DFT results

Crystal  Symmetry  Method  Remark  GaAlAs2–GaAlSb2 mixing energy (P-4m2 endmembers as reference) [meV per atom]
ordered Ga0.5Al0.5Sb0.25As0.75  Fmm2  PBEsol+D3(BJ)  doubtful: it includes the strain energy of another functional's geometry  15.48